Calculated properties

Crystal; System; Theory; Remark; Solution energy at the most stable site (relative to the free gas, negative if bound, median of 5 cells) [eV]
glassy GeS₂; one H2O molecule; r2SCAN on r2SCAN+rVV10 geometries; "not checked against measurements; a learned potential made the glass"; -0.47
amorphous Si₄₀O₇₀ (SiOₓ, x = 1.75); one NH3 molecule; rev-vdW-DF2 on r2SCAN+rVV10 geometries; "not checked against measurements; the glass is a bond-switching model"; -0.67
amorphous InGaZnO4; one Ar atom; r2SCAN on r2SCAN+rVV10 geometries; "not checked against measurements; a learned potential made the glass"; 1.63
borosilicate glass with four B to 15 Si (modelled as Si30B8O72); one N2 molecule; rev-vdW-DF2 on r2SCAN+rVV10 geometries; "not checked against measurements; the glass is a bond-switching model"; -0.29